Computed values

[r2SCAN meta-GGA] CuIn2PSe2 [I-4m2]: calculated density = 5.34 g/cm³, decomposition energy ΔE_d (compound minus competing phases) = 8 meV atom⁻¹, atomisation energy per atom = 3.35 eV per atom
[r2SCAN meta-GGA] La17Sn6VO36 [P1]: calculated density = 5.91 g/cm³, decomposition energy ΔE_d (compound minus competing phases) = 125 meV atom⁻¹, atomisation energy per atom = 6.30 eV per atom